Calculated properties

[HSE03] Ga2Al3N5 (I4/mmm), (110) surface, 8.2 Å film: IP = 5.0 eV